{"compound": "monoclinic W₂S₃", "space_group": "P2₁/m", "system": "+1% biaxial strain in the (001) plane", "method": "r2SCAN meta-GGA", "average volume per atom [A^3/atom]": 16.9}
{"compound": "orthorhombic In₆Mg₂SrBa", "space_group": "C222", "method": "DFT (PBEsol)", "average volume per atom [A^3/atom]": 27.9}